Simulation summary

| Compound | Space group | System | Theory | Remark | Result |
|---|---|---|---|---|---|
| initially bare m-ZrO2(-111) after adsorption of 10.5 HCl/nm² | - | reaction HCl(g) → HCl(surface, split or whole), A = 1.33 nm² per surface cell | rev-vdW-DF2//r2SCAN+rVV10 | not checked against measurements; a rebuilt layer, which a real surface needn't reach | mean reaction energy (from zero up to this coverage) -0.90 eV; mean reaction energy (from 6.8 per nm² up to this coverage) -0.18 eV |
| pristine Cu(111) | - | inhibitor layer of pinacolborane (bound by HBpin → BC6H12O2* + ½ H2), slab cell with a surface area of 1.48 nm² | optB88-vdW//r2SCAN+rVV10 | r2SCAN+rVV10 missed its lab check on layers' densities and losses | saturation coverage (until sites run out or further molecules gain over 0.5 eV less than the first) 2.7 molecules per nm² |
| organosilicate glass (SiCOH) with two methyl groups to three Si (modelled as Si27C18O45H54) | - | reaction Si-O + H2O → Si-OH + H-O of one molecule with one Si-O bond, at one 1.63 Å bond picked as typical, with the attacked Si bonded to 3 O and 1 C, and the leaving O to 2 Si at an angle of 145° to the bond, in the product | r2SCAN+rVV10 | the glass is a bond-switching model | Bader charge of the attacked Si 3.14 e; Bader charge of the leaving O -1.48 e; Bader charge of the molecule's O -1.46 e; Bader charge of the transferred H 0.67 e |
| clean Ru(0001) compared with amorphous SiO2 with an OH density of 4.1 nm⁻² | - | initial uptake of tricarbonyl(2,3-dimethylbutadiene)ruthenium after the inhibitor butylphosphonic acid (100 Pa; a full layer wherever it stays), at 10 Pa precursor | transition-state theory on rev-vdW-DF2//r2SCAN+rVV10 (no better than guessing on published processes) | this method missed its lab check on sticking probabilities; first steps on ideal surfaces, not a film's selectivity; one patch of a glass that a learned potential made; the slab has a lower form; this approach missed its lab check on selectivity; uptake on Ru(0001) is rough; uptake on SiO2 may be too high | log10 of the uptake rate on Ru(0001) over that on SiO2 (150 °C) -55.1; log10 of the uptake rate on Ru(0001) over that on SiO2 (250 °C) -44.9 |
| gas-phase protolysis MoCp(CO)2(NO) + N2H4 → Mo(NH2NH)(CO)2(NO) + CpH | - | - | transition-state theory with Eckart tunneling on PW6B95-D3(BJ)//ωB97X-D3(BJ) | the same calculation in ωB97M-V missed its lab check on rates | log10 of the rate constant in cm³ molecule⁻¹ s⁻¹ (100 °C, high-pressure limit) -32.6; log10 of the rate constant in cm³ molecule⁻¹ s⁻¹ (200 °C, high-pressure limit) -29.0; log10 of the rate constant in cm³ molecule⁻¹ s⁻¹ (300 °C, high-pressure limit) -26.6; log10 of the rate constant in cm³ molecule⁻¹ s⁻¹ (400 °C, high-pressure limit) -24.8 |
| Al | Fm-3m | substitutional As on the Al site at the (111) intrinsic stacking fault | RPBE on rescaled r2SCAN geometries (VASP) | not checked against measurements | segregation energy (on the site nearest the fault plane, negative if bound) -0.089 eV |
| a-SiO2 terminated by OH at an areal density of 4.1 nm⁻² | - | band of the bend of OH bonded to Si (mixed with the Si-O stretch of OH bonded to Si; motion of the slab's own bonds; the lower in wavenumber of 2 such; one mode per cell) at the reacting site before the step O-SiHCl2* + H2O → O-SiHCl(OH)* + HCl (earlier: SiHCl3 binds at O-H and loses Cl as HCl), A_cell = 1.5 nm² | r2SCAN+rVV10 | such values missed their lab check in r2SCAN+rVV10; one small patch, and a learned potential made the glass | harmonic wavenumber 1062 cm-1 |
| unsupported (011) nanosheet comprising 8 cationic layers of m-HfO2 (P21/c) | - | 37 Å² surface cell, 3 O swapped for NH on each of the top and bottom faces | one-shot HSE06 on r2SCAN+rVV10 orbitals and geometries | not checked against measurements; sensitive to the arrangement of H; the k-mesh can miss a band edge | ionisation energy (mean of both faces) 5.97 eV; electron affinity (mean of both faces) 1.17 eV; calculated band gap (counting any surface states) 4.80 eV |
| amorphous Si2N2O | - | reaction Si-O + HF → Si-F + H-O of one molecule with one Si-O bond, at one 1.64 Å bond picked as typical, with the attacked Si bonded to 1 O and 3 N, and the leaving O to 2 Si at an angle of 122° to the bond | PBE0-D3(BJ) on r2SCAN+rVV10 geometries | the same calculation in r2SCAN+rVV10 missed its lab check on reaction energies; a learned potential made the glass; other bonds change too; the attacked bond doesn't fully break | reaction energy (from the free gas and the empty glass, negative if favourable) 1.28 eV |
| TiO2 in the rutile structure with Sn occupying 1 of the Ti sites in 8 formula units | - | (101) epilayer on RuO2 with no misfit relaxation, P-1 structure, axes of the rutile prototype, monodomain, 0 K, strain held constant | LDA | the same calculation in r2SCAN+rVV10 missed its lab check; functionals disagree on whether it's polar; for one orientation of the dopants; undoped rutile TiO2 comes out much too soft | mean static permittivity 204; static permittivity normal to the film 255; static permittivity along a 285; static permittivity along b 172; static permittivity along c 156 |
| SiCl4 adsorbed at the Ni-terminated (100) face of δ-Ni2Si, with axes b < a < c | - | - | rev-vdW-DF2 | - | shortest bond from adsorbate Cl to surface Ni 2.32 Å; longest Cl-Si bond length within the adsorbate 2.08 Å |
| the aqueous cleavage of the Sn-O bond of Sn(OH)3-OSi(OH)3 (a cluster model of a silicate of Sn) by HF2⁻ | - | 3 further explicit waters, etchant at 1 mol/L, a path on which the metal first binds the new group | ωB97M-V/SMD//B3LYP-D4 | this method missed its lab check; the metal has fewer neighbors than in many solids, so may react far more easily than its film; the metal may hold too few waters; ωB97M-V's barriers on metals are below measured ones; forms with a further bridge, which can be much lower, were left out | gas-phase electronic part of the Gibbs energy barrier at 25 °C 4.1 kJ/mol; continuum solvation part of the Gibbs energy barrier at 25 °C 46.5 kJ/mol; zero-point part of the Gibbs energy barrier at 25 °C -0.1 kJ/mol; thermal enthalpy part of the Gibbs energy barrier at 25 °C -2.4 kJ/mol; entropic (-TΔS) part of the Gibbs energy barrier at 25 °C 4.0 kJ/mol |
| pristine TiN(100) | - | reaction HfCp2Me2 → C12H15Hf* + H* (by C-H scission, with the H going to the surface's N; HfCp2Me2 = bis(cyclopentadienyl)dimethylhafnium), cell footprint 1.16 nm², gas pressure set to 10 Pa | transition-state theory on r2SCAN+rVV10 | this method missed its lab check on sticking probabilities; with estimated vibrations | log10 of the prefactor of the reaction from the adsorbed state in s⁻¹ (250 °C) 12.6; log10 of the rate constant of the reaction from the adsorbed state in s⁻¹ (250 °C) 3.9 |
| the gas-phase abstraction Cu(dmap)2 + H → Cu(CH3N(CH3)CHCH(CH3)O)(dmap) + H2 | - | dmap: 1-dimethylamino-2-propoxide | PW6B95-D3(BJ)//ωB97X-D3(BJ) | the same calculation in ωB97M-V missed its lab check on activation energies | activation enthalpy at 298 K (from separated reactants, singlet path) 5.2 kJ/mol |
| SiHCl adsorbed on C54-TiSi2(111) with Si termination | - | - | rev-vdW-DF2 | some starts fell apart, so it may be short-lived | net Bader charge on the adsorbate -0.20 e; work function change on adsorption (one adsorbate per 1.36 nm²) 0.18 eV; highest harmonic wavenumber of the adsorbate 2106 cm-1 |
| the reaction SiH2Cl* → SiH2* + Cl* on Si-terminated hexagonal MoSi2(10-11) | - | - | harmonic transition-state theory on rev-vdW-DF2 | this method missed its lab check on barriers; the path may rise further; only an estimate, as no saddle converged | log10 of the backward rate constant in s⁻¹ (300 °C, per site at unit coverages) 7.4 |
| bare Mo(110) surface | - | C atom (bonded to H and 2 C, and to Mo of the surface; C-C 1.43 to 1.45 Å, C-surface Mo 2.58 Å; one of 2 alike) of intact adsorbed benzotriazole, surface concentration Γ = 0.89 nm⁻² | r2SCAN+rVV10 | - | bond length C-H 1.08 Å; height above the adsorbate-free surface's top heavy atom 2.4 Å |
| unpassivated germanium (100) in the p(2×2) tilted-dimer structure | - | surface Ge atom (bonded to 3 Ge, and to C of the adsorbate; 0.4 Å below the adsorbate-free surface's top heavy atom) beside reacted AlMe3 (split into C2H6Al (on Ge) and CH3 (on Ge)), surface concentration Γ = 0.78 nm⁻² | HSE06 ΔSCF on r2SCAN+rVV10 geometries | its lab check passed, but had no case like this; a 3p hole stands in for the 3d one; other products may be lower | core-level Ge 3d5/2 binding energy (from the vacuum level of the adsorbate-free surface, calibrated to one measured line) 33.79 eV; core-level Ge 3d5/2 binding-energy shift (relative to the substrate's own line) -0.03 eV |
| RuO2* dissociation to RuO* + O* on N/Ru(0001) with 5.9 N atoms/nm² | - | lateral cell area: 1.02 nm² | RPBE//rev-vdW-DF2 | - | activation barrier from the adsorbed reactant 0.49 eV; reverse activation barrier from the separately adsorbed products 0.87 eV; energy of the transition state less that on the clean surface, both relative to the gas 0.92 eV |
| CoYSi2 | Cmcm | r2SCAN-optimized geometry with lattice parameters c < a < b | r2SCAN + SOC + Boltzmann transport with a constant mean free path | the same calculation in r2SCAN missed its lab check; so anisotropic that a polycrystal's value can lie far from the mean | apparent carrier density from the size of the mean Hall coefficient at 295 K 3.72 ×10²² cm⁻³; Hall mobility at 295 K per nm of mean free path 1.31 cm²/(V s) |
| pristine RuAl(110) | - | surface Ru atom (bonded to 6 Al and 4 Ru, and to N of the adsorbate; 0.3 Å above the adsorbate-free surface's top heavy atom; one of 2 alike) beside intact adsorbed Ta(NMe2)5, surface concentration Γ = 1.00 nm⁻² | RPBE ΔSCF on r2SCAN+rVV10 geometries | its lab check passed, but had no case like this; at best metastable, as a reacted form is lower | core-level Ru 3d5/2 binding-energy shift (relative to the substrate's own line) 0.32 eV |
| bare W(110) | - | reaction MoCp2H2 → MoH(C5H5)2* + H* (MoCp2H2 = bis(cyclopentadienyl)dihydridomolybdenum) at a full inhibitor layer of acetic acid (bound by AcOH → C2H3O2* + ½ H2; 7.4 per nm²), less one molecule per cell,, 1.48 nm² cell | rev-vdW-DF2//r2SCAN+rVV10 | not checked against measurements; from a constrained structure, not a true saddle; its electronic state is in doubt; the inhibitors move aside, over an unknown barrier | transition-state energy (relative to the separated reactants) 3.11 eV; activation barrier (from the adsorbed state) 3.48 eV; shift of the transition-state energy by the inhibitor (inhibited less uninhibited surface, each at its best site) 7.59 eV |
| non-crystalline In–Ga–Zn oxide with [In]:[Ga]:[Zn] = 2:1:2 | - | In atom (bonded to 5 O and 1 H; to 6 O without the defect; 2.15 Å from the defect) at an O vacancy holding two H (charge +2; as one H on metal and a hydroxyl; the missing O was bonded to 2 In, 1 Ga and 1 Zn; nearest metals Zn at 1.9 Å, In at 2.2 Å, Ga at 2.4 Å, In at 2.6 Å and Zn at 3.2 Å) | r2SCAN | such values missed their lab check, which had only other elements; a learned potential made the glass | quadrupole coupling C_Q of ¹¹⁵In 217 MHz; field-gradient asymmetry η 0.68 |
| F-covered monoclinic ZrO2(-111), 18.0 F atoms/nm² | - | reaction Zr(hfac)* + F* + Hhfac(g) → Zr(hfac)2* + HF(g) at a top Zr atom (originally bonded to already come out onto the surface, 6.4 Å from its site, and has 6 F), 1.33 nm² cell of a rebuilt version of the surface | RPBE//r2SCAN+rVV10 | not checked against measurements; crowded by its periodic images; the surface has many rebuilt forms, and lower ones may exist; the surface is metastable, as it has a lower form | reaction energy of the ligand's uptake 0.25 eV |